Computed values

Crystal	Space group	System	Method	Remark	Result
F atom loss from gaseous CuF₂ to form CuF	-	-	CCSD(T)//ωB97X-D3(BJ)	not checked against measurements	bond dissociation energy at 0 K 3.79 eV
amorphous Ga-Zn oxide (Ga:Zn = 1:1)	-	Zn atom (neighbours O at 1.97, 2.00, 2.04, 2.11 and 2.24 Å; nearest metal Ga at 2.86 Å), defect-free, quenched sample 2	LAK ΔSCF on r2SCAN geometries	not checked against measurements; a learned potential made the glass	core-level Zn 2p binding-energy shift (relative to its element's mean in the defect-free film) -0.54 eV
YRh₂Si₂	I4/mmm	-	PBEsol + Boltzmann transport	the same calculation in r2SCAN missed its lab check	phonon-limited resistivity at 295 K (along a) 23.3 μΩ cm; phonon-limited resistivity at 295 K (along c) 10.7 μΩ cm; phonon-limited resistivity at 295 K (averaged over directions) 16.7 μΩ cm
amorphous Ga-Zn mixed oxide with a molar Ga-to-Zn ratio of 1:2	-	O atom (bonded to 1 Ga and 3 Zn at 1.88 to 2.06 Å), defect-free, quenched sample 2	HSE06 on r2SCAN geometries	such values missed their lab check; a learned potential made the glass; the sign means little, as η is near 1	quadrupole coupling C_Q of ¹⁷O -2.54 MHz
electron-attachment-induced cleavage of vapor-phase BHI into neutral BI and the atomic hydrogen anion	-	-	PBE0-D3(BJ)//ωB97X-D3(BJ)	not checked against measurements	thermochemical threshold energy at 0 K 2.48 eV
gas-phase dissociative ionization e⁻ + ZrEtCl2 → ZrCl2⁺ + C2H5 + 2 e⁻	-	-	r2SCAN-D4//ωB97X-D3(BJ)	not checked against measurements	thermochemical threshold energy at 0 K 10.05 eV
H-capped silicon (100)-(2×1) surface, one H on each atom of the dimers	-	reaction [C4H9O3P]H* + MoO2Cl2 → [C4H9O3P]MoO2Cl* + HCl at a full inhibitor layer of butylphosphonic acid (bound by BuPO3H2 + H* → PC4H10O3* + H2; 5.1 per nm²), 1.18 nm² cell, gas at 10 Pa	transition-state theory on rev-vdW-DF2//r2SCAN+rVV10	not checked against measurements; a chelated product may be lower; from a constrained structure, not a true saddle; the products lie above the transition state; with estimated vibrations	log10 of the net rate per site in s⁻¹, ignoring competing reactions (250 °C) -14.1; log10 of the net rate per site in s⁻¹, ignoring competing reactions (400 °C) -10.6; log10 of the net rate per site in s⁻¹, ignoring competing reactions (550 °C) -8.5
gaseous Ir(CO)(CNMe)	-	name: carbonyl(methyl isocyanide)iridium	CCSD(T)//ωB97X-D3(BJ)	not checked against measurements; a ground state's spin is unsure; the ion may have a lower form	adiabatic ionization energy 7.47 eV
the gas-phase dissociative electron attachment e⁻ + AgO → Ag + O⁻	-	-	ωB97M-V//ωB97X-D3(BJ)	not checked against measurements	thermochemical threshold energy at 0 K 0.63 eV
180° domain boundary on (31-40) in wurtzite GaP	-	an IDB* with a kink every 3½ cells, whose step moves those kinks	r2SCAN+rVV10	not checked against measurements	wall energy 299.3 mJ/m²; barrier for the whole wall to move one step 143.9 mJ/m²; field that removes the barrier for the whole wall to move at 0 K 33 MV/cm; change in polarization across the wall 189.3 μC/cm²
amorphous InGaZnO₄ generated with a cooling rate of 270 K/ps	-	O atom (bonded to 1 In and 3 Zn at 1.97 to 2.12 Å), defect-free, quenched sample 7	r2SCAN	such values missed their lab check; a learned potential made the glass	quadrupole coupling C_Q of ¹⁷O 1.83 MHz; field-gradient asymmetry η 0.78
CH₂ adsorbed on Ir(111)-(2×2)-O with 0.25 ML O in fcc hollows	-	coverage 0.98 per nm², intact	rev-vdW-DF2	not checked against measurements; partly dissociated, with a bond stretched by over 18%; at best metastable, as a reacted form is lower in r2SCAN+rVV10	adsorption energy (negative if bound) -4.21 eV
H-precovered 4H-SiC(000-1) surface with bilayer steps, bare only where the reaction needs open sites	-	reaction SiH3* + H* → SiH2* + H2(g) (elimination from an adsorbed fragment; the group's H leaves with the other site's H) at an atom of a step's edge and the lower terrace's nearest (Si-SiH3 and C-H), 2.62 nm² cell	HSE06-D3(BJ)//r2SCAN+rVV10	not checked against measurements	reaction energy (to the separated products) 0.83 eV; reaction energy (to the adsorbed products, before desorption) 0.76 eV; desorption energy of the gaseous product 0.07 eV
gaseous C2F5CH2OH	-	name: 2,2,3,3,3-pentafluoro-1-propanol	ωB97M-V//ωB97X-D3(BJ)	not checked against measurements	adiabatic electron affinity (the anion is in loosely held pieces) 0.22 eV
Si–N bond cleavage by aqueous HF₂⁻ in the silicon nitride cluster model SiH(OH)₂-NHSiH₃	-	3 further explicit waters, etchant at 1 mol/L, associative path	ωB97M-V/SMD//B3LYP-D4	this method missed its lab check; the change with temperature is unreliable; ωB97M-V's Si-N barriers are far below those from measured etch rates	Gibbs energy barrier at 80 °C (largest rise from the reactants or any minimum reached first) 68.3 kJ/mol; log10 of the Eyring rate per bond in s⁻¹ (80 °C, 1 mol/L of etchant) 2.8
wz-Al₀.₇₅Sc₀.₂₅N with Ge and compensating vacancies on 6.25% and 2.08% of the cation lattice sites, respectively	-	stress-free, one quasi-random Al32Sc12Ge3N48 cell	r2SCAN+rVV10	-	effective coordination number of Al 4.0; mean bond length of Al 1.898 Å; effective coordination number of Sc 4.0; mean bond length of Sc 2.078 Å; effective coordination number of Ge 3.9; mean bond length of Ge 1.876 Å
a-HfO₂ on a-SiO₂	-	Hf atom (bonded to 5 O at 1.94 to 2.15 Å; 2.2 Å from the defect's centre; 0.8 Å into the amorphous HfO2 from the interface) at an O vacancy (charge +1; spin moment 1 μB; 2.7 Å into the amorphous HfO2 from the interface) in a stack	HSE06 ΔSCF	atoms' shifts narrowly missed their lab check; one small model of the interface; the mean of any spin-split line; includes a wider rearrangement of the stack; includes a move of the unpaired electrons, which photoemission may not show; the frozen core made Hf's shifts 21% too large in test molecules	core-level Hf 4f binding-energy shift (relative to the mean line inside the amorphous HfO2 without the defect) -0.31 eV
Ca2Pt2Cd	Immm	r2SCAN structure, axes a < b < c	PBEsol	-	mean Fermi velocity 7.28 ×10⁵ m/s
amorphous indium gallium zinc oxide with an atomic ratio of In:Ga:Zn = 1:3:2	-	O atom (bonded to 2 In, 1 Ga and 1 Zn; 3.31 Å from the defect) at interstitial H (charge -1; as a hydroxyl; nearest metals Ga at 2.4 Å, Ga at 2.4 Å, In at 2.6 Å, In at 2.6 Å and Ga at 3.0 Å)	HSE06 on r2SCAN geometries	such values missed their lab check; a learned potential made the glass; it may ionize in a larger cell; metals trap two of the electrons, and in HSE06 such forms are almost never as stable as charge +1	quadrupole coupling C_Q of ¹⁷O 4.26 MHz
a 2-atom Al cluster on Rh(111)	-	lowest flat-lying form	PBEsol	-	shortest Al-Al distance within the cluster 2.81 Å; shortest distance to a surface Rh atom 2.40 Å; net Bader charge on the cluster 2.36 e; net Hirshfeld spin moment on the cluster 0.0 μB; adhesion energy against the free cluster frozen in this shape (positive if bound) 7.84 eV
C2/Mo(111) adsorption system	-	-	r2SCAN+rVV10//rev-vdW-DF2	the same calculation in rev-vdW-DF2 missed its lab check	formation energy (against CH4(g) and H2(g)) 1.73 eV
Pd⁻ production from gas-phase PdH by electron attachment with H atom loss	-	-	PBE0-D3(BJ)//ωB97X-D3(BJ)	not checked against measurements	thermochemical threshold energy at 0 K 1.73 eV
gas-phase reaction Mo(NEt2)5 → Mo(NEt2)4 + NEt2	-	-	a collision-limit estimate on ωB97M(2)//PBE0-D3(BJ)	not checked against measurements	log10 of an upper bound on the high-pressure rate constant in s⁻¹ (200 °C) 9.8; log10 of an upper bound on the high-pressure rate constant in s⁻¹ (300 °C) 11.5; log10 of an upper bound on the high-pressure rate constant in s⁻¹ (400 °C) 12.7
otherwise H-covered Si(001)-(2×1) with SB steps (nonrebonded)	-	reaction Br* + H* → HBr(g) (recombinative desorption) at two neighbouring atoms of a step's edge (Ge-Br and Ge-H), 4.73 nm² cell	rev-vdW-DF2//r2SCAN+rVV10	r2SCAN+rVV10 missed its lab check on barriers; a spin crossing wasn't calculated; a state with two lone dangling bonds may have a lower, spin-polarized form; the saddle may be that of another motion	activation barrier 2.10 eV; reverse barrier (from the adsorbed products) 0.02 eV